Simulation summary

CsSiBr3 (space group Pmn21, #31) by r2SCAN+rVV10 → density 3.61 g/cm³, cohesive energy 3.13 eV/atom
MgHgSiS4 (space group I-4) by r²SCAN → density 3.96 g/cm³
U2TaC3 (space group R-3m) by BEEF-vdW → formation energy -0.41 eV/atom
Na2PbS2 (space group Pbcn) by r²SCAN → density 4.16 g/cm³, energy above competing phases 68 meV/atom, cohesive energy 3.14 eV/atom
CuNCl (space group C2/m, #12) by r2SCAN+D3 → magnetic moment 0.00 μB/atom
TlReCl6 (space group F-43m, #216) by r²SCAN → largest atomic moment 1.24 μB, magnetisation 0.10 T, size of the spin polarisation at Fermi level 100 %, lead of parallel spins over the best other order 41 meV per magnetic atom
zinc-blende ZnSe (space group F-43m) by G0W0@r2SCAN, before the exciton → calculated band gap by G0W0, before the exciton 2.77 eV
Ni9O8F2 (space group C2/m, #12) by r2SCAN+U → formation energy -1.36 eV/atom
SbSBrCl6 (space group Fmm2, #42) by r2SCAN+D4 → calculated band gap 2.04 eV
Rb2Mn3As2O9 (space group P-3m1) by the learned potential PET-OMATPES, at its own relaxed structure and not DFT's → volume, as a learned potential alone relaxes it 15.29 Å³ per atom, formation energy, as a learned potential alone relaxes it -1.741 eV per atom, energy above rivals, as a learned potential alone relaxes it 134 meV per atom
Cs2AgI (space group Fm-3m, #225) by r2SCAN+rVV10 → formation energy -0.81 eV/atom
Sc2TiVC4 (space group Pmmn, #59), spin-paired calculation by r²SCAN → density 4.49 g/cm³, cohesive energy 6.68 eV/atom, states at Fermi level 0.234 per eV per atom
antifluorite Na2Se (space group Fm-3m), no spin by r²SCAN → formation energy -1.27 eV/atom [experiment: Na2Se (Fm-3m): formation enthalpy -332.2 kJ/mol (powder, 298.15 K, aqueous solution calorimetry)]
NaBi(CO3)2 (space group I222, #23) by r²SCAN → magnetic moment 0.00 μB/atom
NiPtAl3 (space group C2/m, #12) by r²SCAN → density 7.52 g/cm³, energy above competing phases 15 meV/atom, cohesive energy 5.07 eV/atom, states at Fermi level 0.19 per eV per atom
Ni4AlSi (space group P-6m2) by r²SCAN → formation energy -0.47 eV/atom
ScIr2Si2 (space group I4/mmm, #139) by r²SCAN → formation energy -1.06 eV/atom
NiAlBO4 (space group Imma, #74) by r2SCAN+U → largest atomic moment 1.63 μB, magnetisation 0.00 T, lead of parallel spins over the best other order -9 meV per magnetic atom
CoNi3Pt4 (space group R-3m, #166) by r²SCAN → magnetic moment 0.70 μB/atom
ScHfCu2 (space group Fm-3m, #225) by r²SCAN → magnetic moment 0.00 μB/atom
Li2Sc5Ag (space group P-6m2, #187) by PBE → largest atomic moment 0.26 μB, magnetisation 0.00 T, size of the spin polarisation at Fermi level 0.0 %, lead of parallel spins over the best other order 0.0 meV per magnetic atom
NiRhF7 (space group Imma, #74) by r2SCAN+U → formation energy -1.81 eV/atom
LiCuCl2 (space group P63/mmc, #194) by HSE06 → calculated least direct gap 4.83 eV
Ti2FeNiSb2 (space group P-4m2, #115) by HSE06 → calculated band gap 0.82 eV
Cs2CoFeS4 (space group Imm2, #44) by r2SCAN+rVV10 → largest atomic moment 3.19 μB, magnetisation 0.05 T, size of the spin polarisation at Fermi level 100 %, lead of parallel spins over the best other order -254.1 meV per magnetic atom
Ti2SF (space group P-6m2) by PBE → magnetic moment 0.00 μB/atom
La2Ti2Ge2O11 (space group C2/m) by r²SCAN → volume 11.7 Å³/atom
LuInS2 (space group R-3m) by HSE06 → calculated band gap 1.25 eV
RbMnHfF7 (space group Cmcm) by r2SCAN+U → volume 15.1 Å³/atom
K2NaCuF6 (space group Fm-3m) by PBE → largest atomic moment 1.11 μB, magnetisation 0.00 T, lead of parallel spins over the best other order -6 meV per magnetic atom
Cd3ZnS4 (space group P-43m, #215) by r²SCAN → volume 23.8 Å³/atom
K2AlCrF6 (space group Fm-3m) by r2SCAN+U → largest atomic moment 4.04 μB, magnetisation 0.41 T, lead of parallel spins over the best other order 0.0 meV per magnetic atom